r2SCAN predicts that Zr3NbPd8 (C2/m) has an E_form of -0.70 eV atom⁻¹.
LDA predicts that VAl (Cmmm) has a mean atomic volume of 13.5 Å³/atom.
MS-B86bl gives Cs2K2OBr2 (I4/mmm) an E_form of -1.47 eV atom⁻¹.
HISS predicts that Sn2HgO2Cl2 (C2/m) has a theoretical Eg of 3.19 eV.
MS0 gives SiCN2 (Pmn2_1) a mh* (harmonic average over directions) of 0.631 m0 and a mixing enthalpy with respect to Pnnm CN and Pnnm SiN of 260.2 meV/atom.
rVV10 gives Ag2TeI6 (R-3) a mean atomic volume of 36.0 Å³/atom.
PBEsol gives Ti4ZrN4 (I4/m) a lowest ω_opt(Γ) (< 0 if imaginary) of 189.7 cm-1.
HSE12 predicts that tetragonal MoGe2 ([001]–[100] shear strain: +4.5%) (remark: without LO-TO splitting) has a highest phonon wavenumber at q = 0 (without LO–TO splitting) of 286 cm-1.
MACE-MPA-0 (machine-learned potential) predicts that Hf4NiZn (Cmmm) (on the lattice of Hf4PdZn) (remark: without LO-TO splitting) has a highest phonon wavenumber at q = 0 (without LO–TO splitting) of 148 cm-1.
PBEsol gives In3AsSb2 (P6_3mc) (remark: metallic, and in good metals electrons carry most of the heat; the lattice part leaves out scattering by electrons, so may be too high) a lowest ω_opt(Γ) (< 0 if imaginary) of 22.63 cm-1, a κl,avg (300 K) of 7.648 W m-1 K-1, an in-plane (⊥ c) lattice thermal conductivity at room temperature of 8.061 W m-1 K-1, a κL along the c axis at room temperature of 6.822 W m-1 K-1 and a Tr(κL)/3 at room temperature with zero isotopic mass variance of 7.671 W m-1 K-1.
PBEsol gives BaCa5Sr3Mg3 (Cmm2) a density of states N(E) averaged over approximately EF ± 0.4 eV of 1.133 states/eV per atom, a modulus of rigidity (Hill average) of 9.71 GPa, a VRH-averaged elastic modulus E of 24.54 GPa, a maximum zone-centre vibrational frequency of the computational cell of 188.0 cm-1, a mixing enthalpy with respect to P4/mmm Ba2SrMg and P4/mmm Ca2SrMg of 3.973 meV/atom and a Poisson's ratio (Hill) of 0.263.
v2-sregTM gives ordered In2.5Ga0.5S4 (I-4) (-1% [110] uniaxial strain) a density of states N(E) averaged over approximately EF ± 0.4 eV of 0.259 states/eV per atom.
PBEsol gives DyIrSi3 (I4mm) (+2% [100] uniaxial strain) a net magnetization of 0.92 μB per atom.
PET-OMat-S (machine-learned potential) gives O3-LiMoO2 (at 6 GPa) a mean atomic volume of 9.1 Å³/atom.
SevenNet-0 (machine-learned potential) gives ScHf3O2S2 (P3m1) (remark: doubtful: it relaxed to a cell whose proportions differ from the given one's by over 8%) a modulus of rigidity (Hill average) of 51.71 GPa, a VRH-averaged elastic modulus E of 140.7 GPa, an elastic constant C11 of 233.8 GPa, an elastic constant C12 of 108.6 GPa, an elastic constant C13 of 151.1 GPa and an elastic constant C33 of 238.2 GPa.
PBEsol predicts that K2Cd2F4BrCl (I4mm) has a mean atomic volume of 21.8 Å³/atom.